Calculated properties

formula  case  theory  remark  energy of charge state q minus the mean energy of states q−1 and q+1 (q is never stable when positive) [eV]
amorphous InGaZnO4  O vacancy (charge +1; the missing O was bonded to 2 In, 1 Ga and 1 Zn; nearest metals Zn at 2.2 Å, In at 2.3 Å, In at 2.3 Å, Ga at 2.5 Å and Zn at 3.3 Å)  HSE  not checked against measurements; a learned potential made the glass; the structure isn't a minimum in HSE06; it may ionize in a larger cell  0.40